DFT results

triclinic Cu₄Al₄Te₃SeS₄ (P1) was studied in LDA (remark: doubtful: it includes the strain energy of another functional's geometry), where its energy of mixing from CuAlSeS and CuAlTeS in the P-4 structure equals 3.631 meV/atom.
Within HSE12, Cu2Al2TeSeS2 (P1) (remark: doubtful: it includes the strain energy of another functional's geometry) is found to have an energy of mixing from CuAlSeS and CuAlTeS in the P-4 structure of 6.508 meV/atom.
triclinic Cu₄Al₄TeSe₃S₄ (P1) was studied in HSE (remark: doubtful: it includes the strain energy of another functional's geometry), where its energy of mixing from CuAlSeS and CuAlTeS in the P-4 structure equals 5.173 meV/atom.